Simulation summary

formula, space group, system, functional, result, lab value
YScIn2N4, Pmmm, "+3% uniaxial strain along [001], other dimensions held", DFT-PBEsol, frequency of the lowest Γ-point optical mode (negative values denote imaginary frequencies) 74.96 cm-1, -
L10 NiCu, P4/mmm, "(001) in-plane biaxial strain of -2.4%, no out-of-plane cell relaxation", EAM (force field), frequency of the lowest Γ-point optical mode (negative values denote imaginary frequencies) 193.7 cm-1, -
tetragonal MgZn₂O₃, I4̄m2, (100) plane strained biaxially by +1%, DFT-PBEsol, frequency of the lowest Γ-point optical mode (negative values denote imaginary frequencies) 114.5 cm-1; average ε_∞ 4.252; isotropically averaged refractive index n(λ → ∞) 2.062, -
InGaAlSb3, P3m1, -, DFT-PBEsol, frequency of the lowest Γ-point optical mode (negative values denote imaginary frequencies) 24.91 cm-1, -
WSiC2, R3m, -, DFT-PBEsol, frequency of the lowest Γ-point optical mode (negative values denote imaginary frequencies) 132.7 cm-1, -
hexagonal Na₂InSn, P6₃/mmc, -, DFT-PBE, frequency of the lowest Γ-point optical mode (negative values denote imaginary frequencies) -45.16 cm-1, -
Mg2SiCO6, R32, -, SevenNet-l3i5+D3(BJ) (machine-learned potential), frequency of the lowest Γ-point optical mode (negative values denote imaginary frequencies) 171.6 cm-1, -
Na4IrO4, I4/m, at 5 GPa, DFT-PBEsol, frequency of the lowest Γ-point optical mode (negative values denote imaginary frequencies) 158.9 cm-1, -
rhombohedral PdCoNi₆, R3̄m, -, PET-OMat-S (machine-learned potential), frequency of the lowest Γ-point optical mode (negative values denote imaginary frequencies) 63.33 cm-1, -
rhombohedral ZrMoCN, R3m, -, DFT (LDA), frequency of the lowest Γ-point optical mode (negative values denote imaginary frequencies) 152.6 cm-1, -
trigonal In₃AlPAs₃, P3m1, -, DFT-PBEsol, frequency of the lowest Γ-point optical mode (negative values denote imaginary frequencies) 36.88 cm-1, -
cubic Ba₂ZrTiO₆, Fm3̄m, "(001) in-plane biaxial strain of +2%, no out-of-plane cell relaxation", PET-OMat-S (machine-learned potential), frequency of the lowest Γ-point optical mode (negative values denote imaginary frequencies) -178.5 cm-1, -
hexagonal Y₅Si₃B, P6₃/mcm, -, DFT-PBE, frequency of the lowest Γ-point optical mode (negative values denote imaginary frequencies) -34.16 cm-1, -
LuAl3O6, R3, -, MACE-MPA-0 (machine-learned potential), frequency of the lowest Γ-point optical mode (negative values denote imaginary frequencies) 160.2 cm-1, -
MgGeN2, R3m, -, DFT-PBEsol, frequency of the lowest Γ-point optical mode (negative values denote imaginary frequencies) 151.0 cm-1, -
tetragonal CdPbS₂, P4/mmm, -, DFT (LDA), frequency of the lowest Γ-point optical mode (negative values denote imaginary frequencies) 46.16 cm-1, -
cubic FePtNi₂, F4̄3m, -, EAM (force field), frequency of the lowest Γ-point optical mode (negative values denote imaginary frequencies) 175.3 cm-1, -
wurtzite AgBr, -, -, DFT-PBEsol, frequency of the lowest Γ-point optical mode (negative values denote imaginary frequencies) 16.76 cm-1, -
hexagonal Zr₄ZnGeC₂, P6̄m2, -, SevenNet-0 (machine-learned potential), frequency of the lowest Γ-point optical mode (negative values denote imaginary frequencies) 51.41 cm-1, -
trigonal Cd₂PI, P3m1, "+3% [112̄0] uniaxial strain, lateral dimensions fixed", DFT-PBEsol, frequency of the lowest Γ-point optical mode (negative values denote imaginary frequencies) 32.51 cm-1, -
rutile MgF2, P42/mnm, -, DFT-PBEsol, frequency of the lowest Γ-point optical mode (negative values denote imaginary frequencies) 83.40 cm-1; average ε_∞ 1.999; isotropically averaged refractive index n(λ → ∞) 1.414; birefringence (n_e − n_o) 0.011, "electronic permittivity = 1.91 (rutile), refractive index = 1.378 (293 K), size of the birefringence = 0.012 (single crystal, green light, optically positive)"
tetragonal KCuTiN₂, P4̄m2, -, PET-OMAD-S (machine-learned potential), frequency of the lowest Γ-point optical mode (negative values denote imaginary frequencies) 85.10 cm-1, -
rhombohedral CdCl₂, R3̄m, -, PBE+D3(BJ), frequency of the lowest Γ-point optical mode (negative values denote imaginary frequencies) 124.9 cm-1; average ε_∞ 3.461; isotropically averaged refractive index n(λ → ∞) 1.860, "refractive index = 1.714 (at 589 nm, least principal value)"
tetragonal Ge₂ZrTiO₆, P4/mmm, -, SevenNet-0 (machine-learned potential), frequency of the lowest Γ-point optical mode (negative values denote imaginary frequencies) -302.8 cm-1, -